First-principles data

tetragonal Cu2MgSiTe4 in No. 121; r2SCAN+rVV10; pressure coefficient of the mean refractive index -7.65 10⁻³ per GPa; maximum stress-optic coefficient 57.5 per TPa; maximum acousto-optic figure of merit M2 for longitudinal waves 44.77 10⁻¹⁵ s³/kg; largest Brillouin scattering figure of merit n⁷p²/ρv 92.5 10⁻⁹ m² s/kg
Ca2Nb2O7 in Fd-3m; MPB, on r2SCAN with the gap of HSE06; shortest anomalous-dispersion wavelength λ_min of a waveguide 694 nm
monoclinic Y4Fe2InGe4 in No. 12; r²SCAN; cell volume per atom 20.4 A^3/atom
K3BiO3 in P213; r2SCAN+rVV10; elastic shear modulus 12 GPa; E-modulus 31 GPa
B20 MnSi in P213, species: O2; r²SCAN; energy release (−ΔE) on reactive uptake of O2 8.92 eV per molecule; first-step O2 uptake by mass 15.4 %
hexagonal La3AgSnSe7 in No. 173; r2SCAN+rVV10; lattice thermal conductivity along the a axis at room temperature from the Boltzmann transport equation with r2SCAN 1.00 W/mK; phonon thermal conductivity along b at room temperature from r²SCAN Boltzmann transport calculations 1.00 W/mK; c-axis phonon thermal conductivity κph at room temperature (Boltzmann transport equation, r²SCAN meta-GGA) 1.44 W/mK; phonon mean free path at which the normalized cumulative κL reaches 0.5 (BTE with r2SCAN, T = 300 K) 24.6 nm; average lattice thermal conductivity κL at room temperature without isotope scattering (Boltzmann transport equation, r2SCAN) 1.16 W/mK; 4ph scattering rate Γ_4ph normalised by the total rate for heat-carrying modes at room temperature (BTE with r2SCAN force constants) 9.8 %
Mn2FeTaO6 in R3; r2SCAN+U, with HSE06's ε∞; maximum phonon frequency ω_max at Γ (with NAC) 789 cm⁻¹; highest principal index of refraction 2.27
In2SnTe in I-42d; r²SCAN; E_f -0.24 eV atom⁻¹
orthorhombic Mg2AsN3 in No. 36; r²SCAN; ε∞ (r2SCAN) 4.40
MgZn7O8 in P3m1; r2SCAN+rVV10; E_f -1.82 eV atom⁻¹
Bi4O4Se3 in Amm2; an optimally tuned hybrid (PBE-based); tuned percentage of short-range HF exchange 20.7 %; Wannier spread Ω of the orbital used for tuning 3.73 Å²
MnRhZn6 in Fm-3m, (211) surface; r²SCAN; surface energy per unit area 1.29 J/m2
hexagonal LuAuO2 in No. 194; r²SCAN; calculated density 10.74 g/cm3; formation energy with respect to competing phases 57 meV/atom; cohesive energy 5.78 eV atom⁻¹
monoclinic Ag2HgSnSe2S2 in No. 5; r²SCAN; calculated density 5.98 g/cm3; formation energy with respect to competing phases 7 meV/atom; cohesive energy 2.84 eV atom⁻¹
orthorhombic KP5 in No. 62; r²SCAN; magnetization M 0.00 μB/atom
tetragonal LiTiPd6 in No. 123; phonons alone in r2SCAN, at 300 K; electron λ_mfp (300 K, r2SCAN, any SOC correction applied) 4.6 nm; phonon-limited electrical resistivity at room temperature (r2SCAN, including any spin-orbit correction) 28.27 μΩ-cm